Compound	Symmetry	Theory	net magnetization [μB per atom]
orthorhombic Ir1 Ni2 Sr2	Immm	r2SCAN meta-GGA	0.04
rhombohedral Cd1 Cl6 Ni1 Rb2	R3̄m	r2SCAN+U+rVV10	0.00